Simulation summary

According to PBE0, W2SO5 in P4mm, #99 (+1% biaxial strain in the (110) plane) has a wavenumber of the lowest-lying optical phonon at the Brillouin zone centre (negative if imaginary) of -50.53 cm-1. At the PET-OMat-S (machine-learned potential) level, Zr3Bi2 in R-3m, #166 shows a wavenumber of the lowest-lying optical phonon at the Brillouin zone centre (negative if imaginary) of 49.52 cm-1. At the hybrid DFT (HSE06) level, Na4RaP2 in R-3m, #166 shows a wavenumber of the lowest-lying optical phonon at the Brillouin zone centre (negative if imaginary) of 57.18 cm-1. According to DFT (r2SCAN), geikielite (MgTiO3) in R-3 (+1% biaxial strain in the (11-20) plane) has a wavenumber of the lowest-lying optical phonon at the Brillouin zone centre (negative if imaginary) of 220.7 cm-1, a mean high-frequency relative permittivity of 4.373 and a long-wavelength index of refraction (isotropic average) of 2.091. When unstrained MgTiO3 (geikielite (hexagonal), R-3) is measured, the refractive index is 2.19 (mean index). At the DFT (PBEsol) level, Lu3Se2SF3 in R32 shows a wavenumber of the lowest-lying optical phonon at the Brillouin zone centre (negative if imaginary) of 84.12 cm-1, a mean high-frequency relative permittivity of 6.593, a long-wavelength index of refraction (isotropic average) of 2.568 and a birefringence (ne − no) of 0.017. According to SevenNet-l3i5 (machine-learned potential), Rb2AuF5 in P4/mmm, #123 (on the lattice of Rb2CuF5) has a wavenumber of the lowest-lying optical phonon at the Brillouin zone centre (negative if imaginary) of -141.9 cm-1. According to DFT (PBEsol), AlBP2 in P-4m2, #115 has a wavenumber of the lowest-lying optical phonon at the Brillouin zone centre (negative if imaginary) of 179.6 cm-1, a direction-averaged lattice contribution to the thermal conductivity at 300 K of 89.52 W/m·K, a κph(300 K) perpendicular to the c axis of 96.60 W/m·K, a κL along the c axis at 300 K of 75.35 W/m·K and an average lattice thermal conductivity of the isotopically pure crystal at 300 K of 90.80 W/m·K. According to PET-OMAD-S (machine-learned potential), Ca2MgY in P4mm, #99 has a wavenumber of the lowest-lying optical phonon at the Brillouin zone centre (negative if imaginary) of 98.72 cm-1. According to vdW-DF2, Li6AsO5I in F-43m, #216 has a wavenumber of the lowest-lying optical phonon at the Brillouin zone centre (negative if imaginary) of 105.5 cm-1. According to HSEsol, Ag2In3 in P-3m1, #164 has a wavenumber of the lowest-lying optical phonon at the Brillouin zone centre (negative if imaginary) of 54.39 cm-1. At the PBE0 level, Cs2Ba2BiSb in P-4m2, #115 shows a wavenumber of the lowest-lying optical phonon at the Brillouin zone centre (negative if imaginary) of 19.28 cm-1. At the hybrid DFT (HSE06) level, MgLa2GeO6 in R-3, #148 shows a wavenumber of the lowest-lying optical phonon at the Brillouin zone centre (negative if imaginary) of 34.93 cm-1. At the DFT (PBEsol) level, RbKSeS in P3m1, #156 shows a wavenumber of the lowest-lying optical phonon at the Brillouin zone centre (negative if imaginary) of 79.02 cm-1, a mean high-frequency relative permittivity of 3.512, a direction-averaged lattice contribution to the thermal conductivity at 300 K of 0.783 W/m·K, a κph(300 K) perpendicular to the c axis of 0.878 W/m·K, a κL along the c axis at 300 K of 0.594 W/m·K and an average lattice thermal conductivity of the isotopically pure crystal at 300 K of 0.786 W/m·K. According to hybrid DFT (HSE06), Ca3AlO in Pm-3m has a wavenumber of the lowest-lying optical phonon at the Brillouin zone centre (negative if imaginary) of 151.4 cm-1. According to DFT (r2SCAN), MgBe3Se3Te in Pmm2, #25 has a wavenumber of the lowest-lying optical phonon at the Brillouin zone centre (negative if imaginary) of 73.77 cm-1. At the DFT (r2SCAN) level, EuGe2-type BaSi2 shows a wavenumber of the lowest-lying optical phonon at the Brillouin zone centre (negative if imaginary) of 138.6 cm-1, a phonon-induced electrical resistivity parallel to the basal plane at 300 K of 27.86 μΩ-cm, a phonon-limited electrical resistivity ρc at 300 K of 48.41 μΩ-cm, a λe-ph of 0.343 and an electron mean free path λ (300 K) of 9.232 nm.